MACE-MPA-0 (machine-learned potential) predicts that ordered AlAs0.2Sb0.8 (R3m, No. 160) (+1.5% shear strain between [0001] and [11-20]) has an elastic strain energy of 0.458 meV/atom and a shear stress of 0.342 GPa.
r²SCAN predicts that Mg3BN3 (P63/m, No. 176) has a lowest optical phonon frequency at Γ (imaginary shown as negative) of 238.2 cm-1, a lattice thermal conductivity (κxx + κyy + κzz)/3 at 300 K of 14.52 W/(m K), a lattice thermal conductivity κ⊥ (normal to c) at 300 K of 14.56 W/(m K), a c-axis κ_lat at 300 K of 14.44 W/(m K) and an orientation-averaged phonon thermal conductivity at 300 K for isotopically pure material of 14.96 W/(m K).